- AgMg₂AlSe₄ [#121], F incorporated on the Se sublattice (F_Se): r²SCAN+rVV10 with HSE06 band edges emission FWHM at 300 K for hole capture in charge state -1 0.45 eV
- Sr3B2S6 [C2/c], B vacancy, in the growth that favours it most: r²SCAN with HSE06 band edges (remark: further charges may be stable) charge-state +1 formation energy (EF at the VB maximum) -0.23 eV, charge-state 0 formation energy (EF at the VB maximum) 1.48 eV, charge-state -1 formation energy (EF at the VB maximum) 2.89 eV, charge-state -2 formation energy (EF at the VB maximum) 5.51 eV, charge-state -3 formation energy (EF at the VB maximum) 7.97 eV
- Fe₂Rh₄ZnGa(101) [#123], terminated by a half layer of Rh over 2 Fe and, on the other side, terminated by a half layer of Rh over ZnGa: DFT (r2SCAN) mean specific surface energy 2.61 J/m^2, average of the principal surface stresses (mean of both faces, tension positive) 2.1 N/m
- Rb2S3 [Cmc21], (010) surface, ending in S over 2 S: r²SCAN+rVV10 surface energy σ 0.39 J/m^2
- Sr5Ge2N6 [C2/c], Li on Sr's site, site 8f at 0.16 0.41 0.72, in equilibrium with the phases into which the crystal would decompose: r²SCAN with HSE06 band edges (remark: further charges may be stable) energy of defect formation with the Fermi level at the gap centre 1.54 eV
- ordered Mg₀.₄Cd₀.₆Se [#119], Li incorporated on the Mg sublattice (Li_Mg), defect formation energy minimized over growth conditions: r²SCAN+rVV10 with HSE06 band edges (remark: further charges may be stable) energy of defect formation with the Fermi level at the gap centre 0.36 eV
- PdGeSeS₂ [#12], missing Pd atom (v_Pd): hybrid DFT (HSE06) (remark: further charges may be stable) (0/+) CTL above the VBM 0.31 eV, (0/+) CTL below the CBM 1.73 eV, (-/0) CTL above the VBM 1.00 eV, (-/0) CTL below the CBM 1.05 eV, (2-/-) CTL above the VBM 1.34 eV, (2-/-) CTL below the CBM 0.70 eV
- Hf₂GaN(0001) [#166], terminated by Hf over N and, on the other side, terminated by Ga over Hf: DFT (r2SCAN) mean specific surface energy 2.14 J/m^2, average of the principal surface stresses (mean of both faces, tension positive) 1.8 N/m
- Hg₂CdSeS₂(100) [#36], terminated by HgS over CdSe, from the bulk band edges: r²SCAN+rVV10 E_vac − E_CBM 4.95 eV
- AgZn₂GaO₄(001) [#121], terminated by a half layer of Zn over 2 O: DFT (r2SCAN) isotropic part of the surface stress tensor (positive for tension) -1.3 N/m
- Ba₂Al₂S₅(100) [#15], terminated by S over S and Ba, from the bulk band edges: hybrid DFT (HSE06) valence band maximum below the vacuum level 6.61 eV
- Cs₃LiTi₇O₁₆ [#1], Al incorporated on the Ti sublattice (Al_Ti), Wyckoff position 1a (0.2, 0.1, 0.62): r²SCAN with HSE06 band edges number of unpaired electrons (q = +1) 0.00, number of unpaired electrons (q = 0) 1, number of unpaired electrons (q = -1) 0.00